{"compound": "Cd₄Se₂STe", "space_group": "Pmm2", "method": "r2SCAN", "computed widest band gap in the vicinity of the Fermi level [eV]": 0.825, "computed HOMO-LUMO gap [eV]": 0.825}